First-principles data

Q: What does r²SCAN+rVV10 give for MoSe2(0001) with a ZrTe(11-20) overlayer?
A: The shortest nearest-neighbor distance across the interface is 2.80 angstrom and the interface dipole potential is -0.67 eV.

Task: estimate the r²SCAN+rVV10 result for Im-3m Ta(110) on F-43m InSb(110).
Answer: shortest nearest-neighbor distance across the interface 2.79 angstrom and interface dipole potential 0.97 eV

Task: estimate the r²SCAN with HSE06 band edges result for 4H-SiC(0001) covered by NbIr3 (remark: this method failed its lab check).
Answer: Schottky barrier height for electrons 1.79 eV and Schottky barrier height for holes 1.35 eV

Task: estimate the r²SCAN with HSE06 band edges result for GaN(0001) covered by TiAl3 (remark: this method failed its lab check).
Answer: Schottky barrier height for electrons 0.19 eV and Schottky barrier height for holes 2.97 eV

Task: estimate the r²SCAN+rVV10 result for GaGeTe(0001) with a K(110) overlayer (remark: this method failed a lab check: work of separation).
Answer: W_sep 0.44 J/m^2

Q: What does r²SCAN+rVV10 with HSE06 band edges give for Fm-3m BaSe(100) on R-3m YOF(0001)?
A: The VBO (BaSe relative to YOF) is 2.86 eV and the CBO (BaSe relative to YOF) is -1.13 eV.

Task: estimate the r²SCAN+rVV10 result for F-43m ZnS(110) on R-3c LaAlO3(10-14).
Answer: W_sep 1.37 J/m^2, shortest nearest-neighbor distance across the interface 1.99 angstrom and interface dipole potential 1.26 eV

Task: estimate the r²SCAN+rVV10 with HSE06 band edges result for TiB2(10-12) on a Lu2Si2O7(110) substrate (remark: this method failed a lab check: a barrier's change between two metals on one substrate).
Answer: Schottky barrier height for electrons 1.98 eV and Schottky barrier height for holes 4.75 eV

Q: What does r²SCAN+rVV10 give for Ba3Nb2O8(0001) with an AlInN2(100) [wurtzite (11-20)] overlayer?
A: The W_sep is 1.05 J/m^2, the shortest nearest-neighbor distance across the interface is 1.85 angstrom and the interface dipole potential is 4.02 eV.

Task: estimate the DFT (r2SCAN) result for WC on N-terminated diamond(111).
Answer: interface energy E_int 4.41 J/m^2

Task: estimate the DFT (r2SCAN) result for AlGaAs2(001) covered by NbPtSi.
Answer: interface energy E_int 1.42 J/m^2

Q: What does r²SCAN+rVV10 give for NbIr(110) with a ZrAl3(001) overlayer?
A: The W_sep is 5.71 J/m^2, the shortest nearest-neighbor distance across the interface is 2.63 angstrom and the contact potential difference V_CPD is -0.45 eV.

Q: What does r²SCAN+rVV10 give for PtCoO2(01−12) (delafossite type) with an Al3Sc(111) overlayer (remark: this method failed its lab check)?
A: The W_sep is 3.07 J/m^2, the work of adhesion Wad (at most 2γ_metal) is 3.00 J/m^2 and the contact angle θ is 0 °.

Task: estimate the r²SCAN+rVV10 result for Pna21 BeSiN2(100) on C2/c SrGa4O7(100).
Answer: W_sep 3.00 J/m^2, shortest nearest-neighbor distance across the interface 1.62 angstrom and interface dipole potential -1.69 eV

Q: What does r²SCAN+rVV10 with HSE06 band edges give for Sb(01-12)/ML PtS2 (remark: this method failed a lab check: a barrier's change between two contacts, against spectra)?
A: The Schottky barrier height for electrons is 0.625 eV and the Schottky barrier height for holes is 2.026 eV.

Q: What does r²SCAN+rVV10 with HSE06 band edges give for Cd(10-10)/ML WSSe (S side down) (remark: this method failed a lab check: a barrier's change between two contacts, against spectra)?
A: The Schottky barrier height for electrons is 0.39 eV and the Schottky barrier height for holes is 1.54 eV.

Task: estimate the r²SCAN with hybrid band edges result for the interface between a-Be0.9Mg0.1O and 4H-SiC (remark: a learned potential made the glass; this method failed a lab check: barrier for electrons).
Answer: CBO (Be0.9Mg0.1O relative to 4H-SiC) 2.084 eV

Q: What does r²SCAN+rVV10 give for ZnGeN2(100) with a ZrNi3(10-10) overlayer?
A: The shortest nearest-neighbor distance across the interface is 2.05 angstrom and the interface dipole potential is -1.20 eV.

Task: estimate the r²SCAN with HSE06 band edges result for c-BN(001) covered by Au3Cu (remark: this method failed its lab check).
Answer: Schottky barrier height for electrons 3.63 eV and Schottky barrier height for holes 2.15 eV

Task: estimate the r²SCAN+rVV10 with HSE06 band edges result for R-3c Al2O3(01-12) on Pnma GdAlO3(110) (remark: 4f levels left out).
Answer: VBO (Al2O3 relative to GdAlO3) 0.08 eV and CBO (Al2O3 relative to GdAlO3) 1.44 eV

Task: estimate the DFT (r2SCAN) result for oxygen in an interstitial site at the interface of a CoSi2(111) film on Si(111) with type-B orientation (1.95×10¹⁴ cm⁻²) (remark: an idealized interface; this method failed its lab check).
Answer: Schottky barrier height for electrons, φBn 0.49 eV and p-type Schottky barrier height 0.29 eV

Task: estimate the r²SCAN+rVV10 result for La2Hf2O7(110) with a NiSi2(110) overlayer (remark: this method failed a lab check: work of separation).
Answer: W_sep 0.90 J/m^2

Task: estimate the a dielectric-dependent hybrid + spin-orbit coupling result for the interface of β-(AlxGa1−x)2O3 (x = 0.125) with β-Al1.25In0.5Ga0.25O3 grown on β-Al1.25In0.5Ga0.25O3(001).
Answer: CBO (β-Al1.25In0.5Ga0.25O3 relative to β-Al0.25Ga1.75O3) 0.257 eV, calculated energy gap of β-Al0.25Ga1.75O3 5.146 eV and calculated energy gap of β-Al1.25In0.5Ga0.25O3 5.581 eV

Q: What does r²SCAN+rVV10 give for MoSi2(001) (molybdenum disilicide type) with a Cu(111) overlayer?
A: The W_sep is 3.58 J/m^2, the work of adhesion Wad (at most 2γ_metal) is 3.58 J/m^2, the contact angle θ is 22 ° and the equilibrium interfacial distance d0 is 1.75 angstrom.